First-principles data

Experimentally, LaAl3 (P63/mmc) has a density of 4.12 g/cm³ (X-ray density).
Q: What does PBEsol give for Ni3Sn-type lanthanum trialuminide?
A: The theoretical density is 4.21 g/cm³, the E_hull (compound itself excluded from the hull) is -17 meV atom⁻¹ and the total DOS at the Fermi energy is 0.37 per eV per atom.

Q: What does r²SCAN give for SrGa₂B₂O₇ (space group Cmcm, No. 63)?
A: The theoretical density is 4.29 g/cm³, the E_hull (compound itself excluded from the hull) is 5 meV atom⁻¹ and the E_coh is 5.88 eV/atom.

Task: estimate the r²SCAN+U result for CaMnTeO₆ (space group P312, No. 149).
Answer: theoretical density 4.74 g/cm³ and E_hull (compound itself excluded from the hull) -67 meV atom⁻¹

Q: What does r²SCAN give for MgPtAu3ScO6 (space group P6322)?
A: The theoretical density is 10.05 g/cm³ and the E_coh is 4.75 eV/atom.

Task: estimate the r²SCAN result for KTiON (space group Pbca, No. 61).
Answer: theoretical density 2.96 g/cm³ and E_coh 5.29 eV/atom

Q: What does r²SCAN give for Ni10Zn8PbBi2 (space group I4/mmm)?
A: The theoretical density is 9.51 g/cm³, the E_hull (compound itself excluded from the hull) is 48 meV atom⁻¹, the E_coh is 3.27 eV/atom and the total DOS at the Fermi energy is 0.38 per eV per atom.

Task: estimate the r²SCAN result for Nb3V5O20 (space group P4).
Answer: theoretical density 3.91 g/cm³, E_hull (compound itself excluded from the hull) 9 meV atom⁻¹ and E_coh 6.20 eV/atom

Task: estimate the r²SCAN+rVV10 result for lithium borocarbide (space group I4/mcm, No. 140).
Answer: theoretical density 1.87 g/cm³, E_hull (compound itself excluded from the hull) 334 meV atom⁻¹ and E_coh 5.33 eV/atom